First-principles data

crystal	space group	case	theory	remark	γ_surf [J m-2]
RaAl2Ge2	P4/nmm	(110) surface	DFT-r2SCAN	-	0.65
CsTaNbSe4(010) surface	Pmm2	another cut of the same face	DFT-r2SCAN	-	0.50
TiTc4OsN2(0001) surface	P-6m2	-	DFT-r2SCAN	-	2.88
CsScRh5As2(001) surface	P4/mmm	-	DFT-PBE	-	0.23
NaSrPd4(221) surface	Cmmm	-	DFT (LDA)	-	1.25
PrAlSi(112) surface	I41md	-	DFT-r2SCAN	-	1.11
Ca3SiO(211) surface	Pm-3m	-	DFT-r2SCAN	-	1.06
Ba2PtHg	Fm-3m	(311) surface, another cut	DFT-r2SCAN	-	0.51
PbFCl-type LaSF(111) surface	-	-	r2SCAN+rVV10	-	0.90
Ac4Sb3(211) surface	I-43d	-	DFT-r2SCAN	-	0.76
LaRu3C	Pm-3m	(100) surface	DFT-r2SCAN	-	1.94
Pt3Al(311) surface	Fm-3m	another cut of the same face	DFT-r2SCAN	perhaps lowered by a distortion	1.33
LiHf2Te3(0001) surface	P63/mmc	another cut of the same face	r2SCAN+rVV10	-	0.78
Hf2N2S(01-13) surface	P-3m1	-	r2SCAN+rVV10	-	1.62
DyScS3(121) surface	Pnma	-	DFT-r2SCAN	-	0.74
PtZn(110) surface	Pm-3m	-	DFT-PBE	-	1.09